[SevenNet-0 (machine-learned potential)] LiCdF3 (Pm-3m): compression modulus = 58 GPa
[GFN1-xTB (tight binding)] SnGeSi14 (P-42m): compression modulus = 83 GPa
[MACE-MPA-0 (machine-learned potential)] Heusler ZrCo2Sn (Fm-3m): compression modulus = 154 GPa
[GFN1-xTB (tight binding)] GaAl2As3 (P3m1): compression modulus = 63 GPa